compound & space group & system & method & remark & workfunction [eV] \\
\hline
trigonal Pd$_{3}$Co$_{3}$Fe$_{2}$(11$\bar{2}$0) surface & P3m1 & 4.0 Å thick film & r2SCAN meta-GGA & - & 4.42 \\
cubic MoV(1 1 1) surface & Fd$\bar{3}$m & 10.5 Å thick film & mBEEF & - & 3.77 \\
hexagonal BiSnTi$_{4}$N$_{2}$(11$\bar{2}$0) surface & P$\bar{6}$m2 & 6.4 Å thick film & DFT (PBEsol) & - & 3.79 \\
Fe3Al & I4/mmm & (100) surface, 10.0 Å film & DFT (PBEsol) & - & 4.85 \\
rhombohedral AuMgBa$_{2}$(11$\bar{2}$0) surface & R3m & 4.7 Å thick film & SCAN+rVV10 & - & 2.56 \\
tetragonal Mn$_{5}$V$_{4}$Nb(1 0 1) surface & P4/mmm & 8.5 Å thick film & r2SCAN meta-GGA & - & 3.94 \\
AuAg4 & - & (10-11) film, about 10 Å thick ({733} on the underlying cubic axes) & OFR2 & - & 4.31 \\
monoclinic Pt$_{7}$Mg$_{3}$(1 0 0) surface & C2/m & 13.9 Å thick film & DFT (PBEsol) & - & 4.21 \\
rhombohedral GaCu$_{2}$AgSc$_{4}$(10$\bar{1}$0) surface & R$\bar{3}$m & 6.7 Å thick film & vdW-DF2 & - & 3.02 \\
Pd6NiAl2 & - & (001) film, about 12 Å thick ({110} on the underlying tetragonal axes), with In for the outermost Al & HSE06 hybrid DFT & - & 4.51 \\
MoO$_{2}$ & - & (111)-oriented film, thickness ≈ 8 Å & PBEsol+SOC & doubtful & 4.75 \\
orthorhombic CuHf$_{2}$Si$_{4}$(0 0 1) surface & Cmcm & 5.5 Å thick film & BEEF-vdW & - & 4.55 \\
Al$_{3}$NiTi$_{2}$ & - & (10$\bar{1}$0)-oriented film, thickness t ≈ 9 Å (ordered-cell indices) & WC & - & 3.75 \\
BiPd$_{4}$Pt & - & (010)-oriented film, ~8 Å thick, indexed on the ordered crystal's axes, outermost Pd replaced by Zn & r2SCAN meta-GGA & - & 4.14 \\
Ti$_2$CrIr & Fm$\bar{3}$m, #225 & (110) face, 4.3 Å film & DFT (PBEsol) & - & 4.36 \\
rhombohedral AgAuPt$_{2}$Sc$_{4}$(11$\bar{2}$0) surface & R$\bar{3}$m & 9.3 Å thick film & HSE06 hybrid DFT & - & 3.57 \\